Calculated properties

r²SCAN+rVV10 gives a bilayer of α-In2Se3-type In2Te3 (fourfold side up) on α-In2Se3-type In2Te3 (fourfold side down) in AbBcA BaCcB stacking (sites lettered from the bottom, anions in capitals) (remark: not checked against measurements; a layer's own planes slip at some shifts, so it may keep its form only by symmetry) an interlayer spacing between the facing atomic planes of 3.238 Å, an electrostatic potential step (vacuum above minus below) of 50.5 mV, an interlayer shear mode of rigid layers of 11.2 cm-1, an interlayer breathing mode of rigid layers of 17.9 cm-1, a mean electrostatic potential at the upper layer's atoms minus the lower's of 50.0 mV and an electron transfer from the lower layer to the upper of -1.26 ×10¹² cm⁻².
hybrid DFT (HSE06) predicts that the sulfur-manganese pair (S$_{\mathrm{N}}$–Mn$_{\mathrm{Ga}}$) in hexagonal gallium nitride (charge 0, spin 5/2, about Cs symmetry, nucleus: Mn with 3 N at 2.02 to 2.03 Å and 1 S at 2.33 Å, part of the defect and with the most spin) (remark: transition-metal guests' couplings missed their lab check; the orbital term is left out, and may be large) has a principal ⁵⁵Mn hyperfine value (smallest in size) of -66.1 MHz, a principal ⁵⁵Mn hyperfine value (middle in size) of -66.6 MHz, a principal ⁵⁵Mn hyperfine value (largest in size) of -76.4 MHz and a core-polarization part of the isotropic ⁵⁵Mn hyperfine coupling of -219 MHz.
TASK on r²SCAN+rVV10 geometries gives γ-InSe:Br (R3m) with 2% of Se replaced by Br (3.4 × 10^20 cm^-3) (bulk layered compound, periodically repeated neutral dopant, 3-fold In-coordinated site in the top half of its layer along z, undoped r2SCAN+rVV10 lattice parameters, site symmetry 3m, scalar-relativistic) (remark: the same calculation in HSE06 missed its lab check; another form is close in energy, and other methods may prefer it) an optical effective mass along c (undoped host with as many electrons in rigid bands) of 0.358 m_e and an optical effective mass perpendicular to c (undoped host with as many electrons in rigid bands) of 0.364 m_e.
DFT (r2SCAN) predicts that an O atom (bonded to 3 Ga; 3.10 Å from the defect) at an O vacancy (charge +2; the missing O was bonded to 3 Ga; nearest metals Ga at 2.2 Å, Ga at 2.5 Å, Ga at 2.5 Å, Ga at 3.0 Å and Ga at 3.6 Å) in Ga$_{2}$O$_{3}$ with an amorphous structure (remark: not checked against measurements; a learned potential made the glass; without the cell's charged background, about 0.2 eV higher per unit of positive charge; with the core hole its sign may differ) has an initial-state O 1s binding-energy shift (relative to its element's mean in the defect-free film) of -0.06 eV and an initial-state O 1s binding-energy shift (relative to the same atom without the defect) of 0.07 eV.